Calculated properties

HfTiW2Si4 in Pmm2 by AM05 -> mean density of states in a window of roughly ±0.2 eV centred on E_F 0.457 states/eV per atom
monoclinic Ge4STeSe2 in Pm, -1.5% (001) biaxial strain, out-of-plane dimension fixed by rVV10 -> mean nearest-neighbour (NN) spacing 2.581 Å, shortest Te–neighbor distance in the first coordination shell 2.764 Å, longest Te bond length in the first coordination shell 2.871 Å
trigonal ZnCd5Te6 in P31m, +1% equibiaxial strain in (0001) by r²SCAN -> E(ε) − E(0) 1.291 meV per atom, average in-plane stress (σ_xx + σ_yy)/2 (tensile > 0) 0.733 GPa
orthorhombic Li2CoCl4 in Cmmm by LDA+U -> computed bandgap 2.23 eV
tetragonal Sr2HfSnO6 in I4/m, -2% equibiaxial strain in (001) by PBEsol -> strain along the (001) plane normal 1.288 %
orthorhombic Fe4S3F5 in Cmcm by HSE06 (remark: not the ground state) -> largest single-site spin moment (m_max) 3.458 μB
monoclinic CaHfPd4P4 in C2/m, under uniaxial strain of -2% in the [010] direction by PBE (remark: doubtful: the cell's symmetry or starting geometry may have kept it from a lower structure) -> cell volume per atom 16.3 A^3/atom
TbLaTe6, sheet, +0.8% biaxial strain in its plane by PET-OMat-S (machine-learned potential) -> E(ε) − E(0) 1.637 meV per atom, average in-plane stress (tensile positive) 1.321 N/m
GeSb2Se2Te2, free-standing 2D crystal, under an in-plane biaxial strain of -1.5% by PBEsol -> mean nearest-neighbour (NN) spacing 2.832 Å, thickness d from the bottommost to the topmost atom 10.77 Å, shortest Te–neighbor distance in the first coordination shell 2.942 Å, longest Te bond length in the first coordination shell 3.120 Å
WMo3S4Te4 in P3m1, -2.25% uniaxial strain along [11-20] by rev-vdW-DF2 -> a-axis lattice constant 3.344 Å, c 26.70 Å, density 7.232 g cm⁻³, mean nearest-neighbour (NN) spacing 2.547 Å, shortest S–neighbor distance in the first coordination shell 2.420 Å, longest S bond length in the first coordination shell 2.463 Å
orthorhombic Sb2TiScO6 in Pmm2 by PBE -> ΔH_f -2.15 eV atom⁻¹
monoclinic ZrTi2Mo2N5 in C2/m, -3% equibiaxial strain in (001) by PBE -> cell volume per atom 10.0 A^3/atom
orthorhombic YAlO3 in Pnma, under uniaxial strain of -2% in the [001] direction by PBEsol -> longest Y bond length in the first coordination shell 2.571 Å, mean strain normal to the load axis 0.620 %
tetragonal RuCoNiSi6 in I4mm by SevenNet-0 (machine-learned potential) (remark: without LO-TO splitting) -> highest optical phonon frequency at Γ 361 cm^-1
orthorhombic CsPbI2Br in Pmmm, initial structure: P21/m by PBEsol -> density 5.110 g cm⁻³, mean nearest-neighbour (NN) spacing 3.275 Å, a-axis lattice constant 4.542 Å, b 5.804 Å, c 8.306 Å, shortest Pb nearest-neighbor distance 2.902 Å
orthorhombic Ti2NiSn in Ama2, in the unit cell of Mn2NiSn by PBEsol -> density of states at the Fermi level 0.811 states/eV per atom